MgRbSb (space group P63/mmc), temperature: 300
functional: PET-MAD, anharmonic (SCPH), static frequency at 300 K, on a structure that the potential relaxed and DFT didn't
static-limit frequency of the softest q = 0 optical phonon at 300 K from SCPH with a machine-learned force field: 43 1/cm

AuRb3Ge4 (space group Pmmn), temperature: 300
functional: PET-OMat, anharmonic (SCPH), static frequency at 300 K, on a structure that the potential relaxed and DFT didn't
static-limit frequency of the softest q = 0 optical phonon at 300 K from SCPH with a machine-learned force field: 19 1/cm

Ba4Cu3Si20 (space group Pm-3n), temperature: 300
functional: PET-OMat, anharmonic (SCPH), static frequency at 300 K, on a structure that the potential relaxed and DFT didn't
static-limit frequency of the softest q = 0 optical phonon at 300 K from SCPH with a machine-learned force field: 48 1/cm

Sn3AgSbTe5 (space group R3m), temperature: 300
functional: PET-OMAD, anharmonic (SCPH), static frequency at 300 K (on a structure that the potential relaxed and DFT didn't)
static-limit frequency of the softest q = 0 optical phonon at 300 K from SCPH with a machine-learned force field: 34 1/cm

Cd4NaP3 (space group P4/mmm), temperature: 300
functional: PET-OMAD, anharmonic (SCPH), static frequency at 300 K (on a structure that the potential relaxed and DFT didn't)
static-limit frequency of the softest q = 0 optical phonon at 300 K from SCPH with a machine-learned force field: 40 1/cm

RbSbTe2 (space group R-3m), temperature: 300
functional: PET-OMAD, anharmonic (SCPH), static frequency at 300 K, on a structure that the potential relaxed and DFT didn't
static-limit frequency of the softest q = 0 optical phonon at 300 K from SCPH with a machine-learned force field: 53 1/cm

cubic SnCsBr3, temperature: 300
functional: PET-OMAD, anharmonic (SCPH), static frequency at 300 K (on a structure that the potential relaxed and DFT didn't)
static-limit frequency of the softest q = 0 optical phonon at 300 K from SCPH with a machine-learned force field: 29 1/cm

BiLiNa2 (space group Fm-3m), temperature: 300
functional: PET-OMAD, anharmonic (SCPH), static frequency at 300 K (on a structure that the potential relaxed and DFT didn't)
static-limit frequency of the softest q = 0 optical phonon at 300 K from SCPH with a machine-learned force field: 93 1/cm

PtCa2Te (space group R-3m), temperature: 300
functional: PET-OMat, anharmonic (SCPH), static frequency at 300 K, on a structure that the potential relaxed and DFT didn't
static-limit frequency of the softest q = 0 optical phonon at 300 K from SCPH with a machine-learned force field: 66 1/cm

PbNaSb (space group P63mc), temperature: 300
functional: PET-OMAD, anharmonic (SCPH), static frequency at 300 K (on a structure that the potential relaxed and DFT didn't)
static-limit frequency of the softest q = 0 optical phonon at 300 K from SCPH with a machine-learned force field: 25 1/cm

SnLi2O3 (space group C2/m), temperature: 300
functional: PET-MAD, anharmonic (SCPH), static frequency at 300 K, on a structure that the potential relaxed and DFT didn't
static-limit frequency of the softest q = 0 optical phonon at 300 K from SCPH with a machine-learned force field: 120 1/cm

LaCaO2I (space group Cmcm), temperature: 300
functional: PET-MAD, anharmonic (SCPH), static frequency at 300 K, on a structure that the potential relaxed and DFT didn't
static-limit frequency of the softest q = 0 optical phonon at 300 K from SCPH with a machine-learned force field: 43 1/cm

Mg3SiTe (space group R3m), temperature: 300
functional: PET-MAD, anharmonic (SCPH), static frequency at 300 K, on a structure that the potential relaxed and DFT didn't
static-limit frequency of the softest q = 0 optical phonon at 300 K from SCPH with a machine-learned force field: 72 1/cm

galena (PbS), temperature: 300
functional: PET-MAD, anharmonic (SCPH), static frequency at 300 K, on a structure that the potential relaxed and DFT didn't
static-limit frequency of the softest q = 0 optical phonon at 300 K from SCPH with a machine-learned force field: 82 1/cm

CsF (space group Fm-3m), temperature: 300
functional: PET-MAD, anharmonic (SCPH), static frequency at 300 K (on a structure that the potential relaxed and DFT didn't)
static-limit frequency of the softest q = 0 optical phonon at 300 K from SCPH with a machine-learned force field: 114 1/cm

SnPbS3 (space group Pnma), temperature: 300
functional: PET-MAD, anharmonic (SCPH), static frequency at 300 K, on a structure that the potential relaxed and DFT didn't
static-limit frequency of the softest q = 0 optical phonon at 300 K from SCPH with a machine-learned force field: 27 1/cm

Sn4BaTe5 (space group Immm), temperature: 300
functional: PET-OMAD, anharmonic (SCPH), static frequency at 300 K (on a structure that the potential relaxed and DFT didn't)
static-limit frequency of the softest q = 0 optical phonon at 300 K from SCPH with a machine-learned force field: 13 1/cm

AgLiBr2 (space group P-4m2), temperature: 300
functional: PET-OMAD, anharmonic (SCPH), static frequency at 300 K (on a structure that the potential relaxed and DFT didn't)
static-limit frequency of the softest q = 0 optical phonon at 300 K from SCPH with a machine-learned force field: 36 1/cm

Cs2AcIO6 (space group Fm-3m), temperature: 300
functional: PET-MAD, anharmonic (SCPH), static frequency at 300 K, on a structure that the potential relaxed and DFT didn't
static-limit frequency of the softest q = 0 optical phonon at 300 K from SCPH with a machine-learned force field: 102 1/cm

CuCaCl3 (space group C2/m), temperature: 300
functional: PET-OMAD, anharmonic (SCPH), static frequency at 300 K (on a structure that the potential relaxed and DFT didn't)
static-limit frequency of the softest q = 0 optical phonon at 300 K from SCPH with a machine-learned force field: 19 1/cm

GaGeSbO6 (space group P42nm), temperature: 300
functional: PET-MAD, anharmonic (SCPH), static frequency at 300 K, on a structure that the potential relaxed and DFT didn't
static-limit frequency of the softest q = 0 optical phonon at 300 K from SCPH with a machine-learned force field: 123 1/cm

BeRbSb (space group P63/mmc), temperature: 300
functional: PET-MAD, anharmonic (SCPH), static frequency at 300 K, on a structure that the potential relaxed and DFT didn't
static-limit frequency of the softest q = 0 optical phonon at 300 K from SCPH with a machine-learned force field: 42 1/cm

In2SeS (space group R-3m), temperature: 300
functional: PET-OMAD, anharmonic (SCPH), static frequency at 300 K (on a structure that the potential relaxed and DFT didn't)
static-limit frequency of the softest q = 0 optical phonon at 300 K from SCPH with a machine-learned force field: 51 1/cm

SnAl2As2 (space group Pnma), temperature: 300
functional: PET-MAD, anharmonic (SCPH), static frequency at 300 K, on a structure that the potential relaxed and DFT didn't
static-limit frequency of the softest q = 0 optical phonon at 300 K from SCPH with a machine-learned force field: 30 1/cm